DFT results

AlH(CH3)Br adsorbed on Al3Sc(111) exposing both Al and Sc atoms by RPBE//rev-vdW-DF2 (remark: the same calculation in rev-vdW-DF2 missed its lab check; some starts fell apart, so it may be short-lived) → ΔE_ads (negative for stable adsorption) -1.04 eV, formation energy w.r.t. Al(s) + HBr(g) + CH4(g) + H2(g) -1.04 eV
clean anatase TiO2(101) with adsorbed CH3F, associative (non-dissociative) adsorption at 0.86 nm⁻² by ωB97M-V//r²SCAN+rVV10 (remark: not checked against measurements) → binding energy to the surface (negative if bound) -0.67 eV
ZnEt2 adsorbed on Si0.5Ge0.5(100), with OH on each dimer's Si and H on its Ge, on alternate sides of the row, associative (non-dissociative) adsorption at 0.82 nm⁻² by rev-vdW-DF2//r²SCAN+rVV10 (remark: not checked against measurements; one random arrangement of the alloy; at best metastable, as a reacted form is lower in r2SCAN+rVV10) → binding energy to the surface (negative if bound) -0.66 eV
atomic O adsorbed on amorphous SiO2 with 4.1 F per nm², surface coverage 0.69 /nm² by r²SCAN+rVV10 (remark: not checked against measurements; distant slab atoms move, so it may depend on the cell's size; one small patch, and a learned potential made the glass; the surface is metastable, as it has a lower form; a bond of the surface opens) → binding energy to the surface (negative if bound) -1.60 eV, adsorption energy per half O2 molecule consumed, free O2 as reference 1.23 eV